Simulation summary

Formula, Symmetry, System, Theory, Remark, Result
CaCl2-type PtO2, -, -, PBEsol, -, average volume per atom 10.6 Å3/atom
NiRu2Mo(100), "Imm2, No. 44", 6.8-Å-thick slab, PBEsol, -, surface energy per unit area 3.10 J m-2
La2PtAu3Al4, P-4m2, "neutral La vacancy, 30-atom cell, from the pure elements", r2SCAN+SOC, doubtful: it includes the strain energy of another functional's geometry, formation energy 4.28 eV
Co2La2Mg3, "C2/m, No. 12", -, r²SCAN, -, average volume per atom 23.0 Å3/atom
MoW4Ta3, "P4/mmm, No. 123", -, optB86b-vdW, -, DOS within ~0.4 eV of EF 0.543 states/eV per atom
Co2Cu5, R-3m, -, MEAM (force field), -, bulk modulus 162 GPa
CrTl2AgCl6(010), "C2/m, No. 12", 6.9-Å-thick slab, r²SCAN, -, electron affinity (EA) 5.09 eV
AgSr5O6(010), "C2/m, No. 12", 15.8-Å-thick slab, HSEsol, -, DOS within ~0.2 eV of EF 0.225 states/eV per atom
MgZn2WO6, R3, "In substituting for Zn (3-fold site), 1 in 8", r²SCAN, -, substitutional energy 1.05 eV
Pt4Pd5Ge4, I4/m, -, PBEsol, -, average volume per atom 14.9 Å3/atom
GaZnAu6Ba2(11-20), "R-3m, No. 166", 10.3-Å-thick slab, PBEsol, doubtful, DOS within ~0.2 eV of EF 0.369 states/eV per atom
Sn2PdAu3In3, "P3m1, No. 156", "Cd_{Sn} (10-fold site), 1 in every 8 substituted", PBEsol, doubtful, substitutional energy 0.00 eV